First-principles data

We ran r2SCAN on r2SCAN+rVV10 geometries on the reaction Si-O + HF → Si-F + H-O of one molecule with one Si-O bond in Na2Si2O5 with an amorphous structure (at one 1.58 Å bond picked for a low product, with the attacked Si bonded to 4 O, and the leaving O to 1 Si and 3 Na at angles of 98°, 104° and 114° to the bond) (remark: the same calculation in r2SCAN+rVV10 missed its lab check on reaction energies; a learned potential made the glass; other bonds change too; the search is unsure in glasses with a metal; the molecule splits at another bond first; the attacked bond doesn't fully break) and found that its overall reaction energy from the free gas molecule and guest-free glass to the product (negative if downhill) is -1.31 eV. We ran rev-vdW-DF2//r2SCAN+rVV10 on the reaction O-H* + SiMeCl3 → O-SiMeCl2* + HCl (first ligand exchange) on hydroxylated m-HfO2(-111) with 2.3 terminal and 2.3 bridging OH per nm² (periodic cell with a 1.31 nm² cross section) (remark: not checked against measurements) and found that its ΔE from infinitely separated reactants to infinitely separated products is -0.80 eV, its reaction energy ΔE at the best site sampled, with reactants and products at infinite separation is -0.94 eV, its ΔE (separated reactants → adsorbed products, before desorption) is -1.35 eV and its desorption energy E_des of the gaseous product is 0.56 eV. When the surface reaction Si2H6(ads) → 2 SiH3(ads) on Si-terminated tetragonal WSi2(112) with 16.9 F per nm² coadsorbed (simulation cell of 1.24 nm² in the surface plane) is calculated with optB88-vdW//rev-vdW-DF2 (remark: not checked against measurements; the surface itself rearranges; the layer rearranges into a lower form than its reference; the layer rearranges into a higher form than its reference, and a lower one may exist; the layer has a lower arrangement that the search missed; may include a further rebuilding of the surface), the ΔrE for separately adsorbed species is 0.80 eV. We ran rev-vdW-DF2 on TiBr4* + SiH3* → TiBr3* + SiH3Br* on Si/Ti-terminated C54-phase TiSi2(131), indexed in the a < b < c setting (remark: this method puts whole depositions too far uphill) and found that its ΔrE for separately adsorbed species is 0.28 eV. When the reaction AlH3* + CuCl* → AlH3Cl* + Cu* on Al/Cu-terminated θ-CuAl2(101) is calculated with RPBE//rev-vdW-DF2 (remark: this method puts whole depositions too far uphill), the ΔrE for separately adsorbed species is 0.01 eV. We ran r2SCAN+rVV10//rev-vdW-DF2 on the surface reaction cyclo[C(CH3)(SiCl3)CHCHCHCH]* → (MeCp)* + SiCl3* on the Sc/Si-terminated ScSi(010) slab, axes labelled so that c < a < b (remark: not checked against measurements) and found that its ΔrE for separately adsorbed species is -2.96 eV. When the splitting of adsorbed SiHCH3 into adsorbed SiCH3 and one hydrogen adatom on the silicon-terminated (210) face of HfSi (axis lengths b < c < a) is calculated with r2SCAN+rVV10//rev-vdW-DF2 (remark: not checked against measurements), the ΔrE for separately adsorbed species is 0.55 eV. We ran HSE06-D3(BJ)//r2SCAN+rVV10 on the reaction BCl3(g) → BCl2* + Cl* (dissociative adsorption) at two top atoms that face each other across a trough (bare Si and bare Si) on Si(110) with H termination away from the reaction site (1.25 nm² slab cell) (remark: not checked against measurements) and found that its reaction energy ΔE, separated reactants → product is -2.46 eV. We ran optB88-vdW//rev-vdW-DF2 on the elementary step SiClI2* + * → SiClI* + I* on Mo5Si3(110) with Si termination (remark: not checked against measurements) and found that its ΔrE for separately adsorbed species is -1.03 eV. When the reaction O-SiH(NMe2)2* + OH → O-SiH(NMe2)(NMeCH2)* + H2O (hydrogen abstraction by a radical; following O-H* + SiH(NMe2)3 → O-SiH(NMe2)2* + HNMe2; the grafted Si is bonded to one O of the surface) on (101)-oriented alpha-cristobalite SiO2 with a silanol number of 4.9 OH/nm2 (all single silanols) (periodic cell with a 1.63 nm² cross section) is calculated with RPBE//r2SCAN+rVV10 (remark: not checked against measurements), the ΔE from infinitely separated reactants to infinitely separated products is -1.21 eV, the ΔE (separated reactants → adsorbed products, before desorption) is -1.59 eV and the desorption energy E_des of the gaseous product is 0.39 eV. When the reaction Rh(PF3)* → Rh* + PF3* on Si-terminated MnP-type RhSi(011) (axes b < a < c) precovered with 15.2 Si per nm² (simulation cell of 1.58 nm² in the surface plane) is calculated with rev-vdW-DF2 (remark: this method puts whole depositions too far uphill), the ΔrE for separately adsorbed species is 1.44 eV. We ran RPBE//r2SCAN+rVV10 on the reaction SiH3* → SiH2* + H* (decomposition of an adsorbed fragment; the group's H moves to a surface C atom that is two bonds from its site) at two neighbouring top atoms (C-SiH3 and bare C) on otherwise hydrogen-terminated diamond (111) (periodic cell with a 0.88 nm² cross section) (remark: not checked against measurements) and found that its reaction energy is -0.40 eV. When the reaction CH3OH* → CH3* + OH* on Ir(111) precovered with 1.9 hfac per nm² (1.61 nm² cell, hfac: hexafluoroacetylacetonate) is calculated with RPBE//rev-vdW-DF2 (remark: not checked against measurements; the layer rearranges into a higher form than its reference, and a lower one may exist), the ΔrE for separately adsorbed species is 0.44 eV. When the reaction SiCl3N(C(CH3)(NCH3))(CH3)* → SiCl2N(C(CH3)(NCH3))(CH3)* + Cl* on Co/Si-terminated CoSi2(110) is calculated with rev-vdW-DF2 (remark: not checked against measurements; a lower, chelated state may have been missed), the ΔrE for separately adsorbed species is -1.54 eV. We ran r2SCAN on r2SCAN+rVV10 geometries on the reaction Zn-O + HBr → Zn-Br + H-O of one molecule with one Zn-O bond in InGaZnO4 with an amorphous structure (one representative bond, r = 1.98 Å, attacked atom Zn (neighbors O ×4), leaving atom O (neighbors Zn ×3, In ×1, angles to the bond 86°/109°/114°)) (remark: the same calculation in r2SCAN+rVV10 missed its lab check on reaction energies; a learned potential made the glass; other bonds change too; the search is unsure in glasses with a metal; the molecule falls apart with no barrier; the attacked bond doesn't fully break; includes a lasting rearrangement of the glass) and found that its overall reaction energy from the free gas molecule and guest-free glass to the product (negative if downhill) is 1.55 eV. When the Langmuir–Hinshelwood step CH3CH2OH* + Br* → CH3CH2O* + HBr* on the (110) surface of Mo precovered with 5.3 Br per nm² (simulation cell of 1.12 nm² in the surface plane) is calculated with RPBE//rev-vdW-DF2 (remark: not checked against measurements; the layer rearranges into a higher form than its reference, and a lower one may exist), the ΔrE for separately adsorbed species is 1.15 eV. We ran RPBE//rev-vdW-DF2 on chlorine loss from adsorbed SiHCl3 (SiHCl3* → SiHCl2* + Cl*) on the Ni/Si-terminated NiSi(010) slab with bulk axes b < a < c (remark: not checked against measurements) and found that its ΔrE for separately adsorbed species is -0.50 eV. When the etch step (*Ge)(*GeH)2Ge• + PF5(g) → (*Ge)(*GeH)2GeF + PF4(g) (the dangling bond taking F from PF5) on Ge(110) surface with each topmost Ge atom bonded to one H atom (periodic slab with a lateral area of 1.36 nm²) is calculated with r2SCAN+rVV10 (remark: not checked against measurements), the relative energy of the separated products (separated reactants = 0) is 0.70 eV, the energy of the adsorbed products relative to the separated reactants is 0.30 eV and the desorption energy of the gas-phase product is 0.40 eV. We ran r2SCAN+rVV10 on the reaction Al-O + H2S → Al-SH + H-O of one molecule with one Al-O bond in amorphous LaAlO3 (at one 1.73 Å bond picked for a low transition state, with the attacked Al bonded to 4 O, and the leaving O to 2 Al and 1 La at angles of 114° and 138° to the bond) (remark: this method missed its lab check on reaction energies; a learned potential made the glass; other bonds change too; the search is unsure in glasses with a metal; the attacked bond doesn't fully break; includes a lasting rearrangement of the glass) and found that its overall reaction energy from the free gas molecule and guest-free glass to the product (negative if downhill) is 0.21 eV. We ran rev-vdW-DF2 on the reaction Rh(acac)(cod)* + O* → Rh(acac)* + cyclo[CH(O)CH2CH2CHCHCH2CH2CH]* on Rh(211) (acac: acetylacetonate, cod: 1,5-cyclooctadiene) (remark: this method puts whole depositions too far uphill) and found that its ΔrE for separately adsorbed species is 0.16 eV. We ran r2SCAN+rVV10//rev-vdW-DF2 on the reaction ZrCpCl3* + Al(CH3)2Cl* → ZrCpCl2* + Al(CH3)2Cl2* on Al-terminated D023-ZrAl3(110) (remark: this method puts whole depositions too far uphill) and found that its ΔrE for separately adsorbed species is -0.04 eV. When the reaction O-GaMe2* + H2O → O-GaMe(OH)* + CH4 (co-reactant's ligand exchange; following O-H* + GaMe3 → O-GaMe2* + CH4; the grafted Ga is bonded to one O and one OH of the surface) on hydroxylated α-Al2O3(0001), with 15.3 bridging OH per nm² (periodic cell with a 1.37 nm² cross section) is calculated with HSE06-D3(BJ)//r2SCAN+rVV10 (remark: not checked against measurements), the ΔE from infinitely separated reactants to infinitely separated products is -0.71 eV, the reaction energy ΔE at the best site sampled, with reactants and products at infinite separation is -1.08 eV, the ΔE (separated reactants → adsorbed products, before desorption) is -0.95 eV and the desorption energy E_des of the gaseous product is 0.24 eV. We ran r2SCAN+rVV10 on the reaction Zn-O + H2O → Zn-OH + H-O of one molecule with one Zn-O bond in ZnSnO3 with an amorphous structure (at one 1.98 Å bond picked for a low product, with the attacked Zn bonded to 5 O, and the leaving O to 2 Zn and 2 Sn at angles of 94°, 102° and 108° to the bond) (remark: this method missed its lab check on reaction energies; a learned potential made the glass; other bonds change too; the search is unsure in glasses with a metal; the attacked bond doesn't fully break) and found that its overall reaction energy from the free gas molecule and guest-free glass to the product (negative if downhill) is -0.42 eV. We ran RPBE//rev-vdW-DF2 on the elementary step SiH3Cl* → SiH2Cl* + H* on the Si termination of NbSi2(10-12) at 5.2 nm⁻² I precoverage (simulation cell of 1.53 nm² in the surface plane) (remark: not checked against measurements) and found that its ΔrE for separately adsorbed species is -0.40 eV. We ran r2SCAN+rVV10//rev-vdW-DF2 on the reaction MoI4* + H* → MoI3* + HI* on Mo/Si-terminated tetragonal MoSi2(110) (remark: this method puts whole depositions too far uphill) and found that its ΔrE for separately adsorbed species is 1.73 eV. When the reaction N-AlCl2* + NH3 + NH3 → N-AlCl(NH2)* + NH3·HCl (co-reactant's ligand exchange; following N-H* + AlCl3 → N-AlCl2* + HCl; the grafted Al is bonded to one N and two NH2 of the surface) on NH2/H-terminated AlN(10-10) (one NH2 per surface Al, one H per surface N) (periodic cell with a 0.93 nm² cross section) is calculated with r2SCAN+rVV10 (remark: not checked against measurements; other bonds change too), the ΔE (separated reactants → adsorbed products, before desorption) is -0.56 eV. When the etch step (*N)SiF3 + HCl(g) → *NH + SiClF3(g) (HCl breaking the last Si-N back bond; once the site has reacted with 2 HF; the site also has a dative bond to *NH2) on non-crystalline Si3N4 with surface concentrations [NH2] = 4.3 nm⁻² and [NH] = 4.3 nm⁻² (initial d(Si–F) = 1.61, 1.61 and 1.63 Å, d(Si–N) = 1.73 and 2.15 Å at the reacting Si, 1.73 Å bond cleaved, 1.16 nm² supercell) is calculated with r2SCAN+rVV10 (remark: not checked against measurements; its edge-sharing tetrahedra may be unusually reactive; one patch of a glass that a learned potential made; one site of one small amorphous model; the surface is metastable, as it has a lower form), the relative energy of the separated products (separated reactants = 0) is 0.06 eV. We ran RPBE//rev-vdW-DF2 on the elementary step acac* → CH3C(O)CHC(CH2)O* + H* on RuAl(110) terminated by both Al and Ru (acac: acetylacetonate) (remark: not checked against measurements) and found that its ΔrE for separately adsorbed species is -0.02 eV. We ran r2SCAN+rVV10//rev-vdW-DF2 on the decomposition of chemisorbed or physisorbed CH3NH2 to surface-bound CH2NH2 and H on Si/Ti-terminated Ti5Si3(0001) (remark: not checked against measurements; run without spin, with rev-vdW-DF2's change with spin added; the program warned about an electronic state) and found that its ΔrE for separately adsorbed species is -1.90 eV. When the reaction CH3* → CH2* + H* on Si-terminated PtSi(011) (axes b < a < c) precovered with 15.8 Si per nm² (1.58 nm² cell) is calculated with RPBE//rev-vdW-DF2 (remark: not checked against measurements; the surface itself rearranges; the layer rearranges into a lower form than its reference; an adsorbed state may be short-lived; the search may have missed a lower arrangement of the layer), the ΔrE for separately adsorbed species is 0.42 eV. When the reaction Zr-O + HBr → Zr-Br + H-O of one molecule with one Zr-O bond in Zr2Al2O7 with an amorphous structure (at one 2.15 Å bond chosen for a low-lying TS, where the attacked Zr has 7 O neighbors and the leaving O has 2 Al and 1 Zr, at 103° and 129° to the bond) is calculated with PBE0-D3(BJ) on r2SCAN+rVV10 geometries (remark: the same calculation in r2SCAN+rVV10 missed its lab check on reaction energies; a learned potential made the glass; other bonds change too; the search is unsure in glasses with a metal; the molecule splits at another bond first; the attacked bond doesn't fully break), the overall reaction energy from the free gas molecule and guest-free glass to the product (negative if downhill) is 0.15 eV. We ran RPBE//rev-vdW-DF2 on the elementary step SiH3Cl* → SiH3* + Cl* on the Si termination of Mo3Si(110) at 17.7 nm⁻² F precoverage (simulation cell of 1.35 nm² in the surface plane) (remark: not checked against measurements; the surface itself rearranges; the layer rearranges into a higher form than its reference, and a lower one may exist) and found that its ΔrE for separately adsorbed species is 3.14 eV.